{"compound": "In2Sc2YN5(110) surface", "space_group": "C2/m", "system": "9.4 Å film", "method": "rev-vdW-DF2", "calculated band gap [eV]": 0.55}
{"compound": "SnSb2Te4", "space_group": "R-3m", "method": "LDA", "remark": "doubtful: the gap is so narrow that the bands may be crossed or inverted", "calculated band gap [eV]": 0.05}
{"compound": "ordered InP0.5As0.5(11-20) surface", "space_group": "R3m", "system": "8.5 Å film", "method": "PBEsol", "calculated band gap [eV]": 1.05}
{"compound": "cubic magnesium stannide(111) surface", "system": "15.6 Å film", "expt.": "bulk Mg2Sn (Fm-3m): band gap 0.33 eV (0 K, indirect)", "method": "PBEsol", "calculated band gap [eV]": 0.19}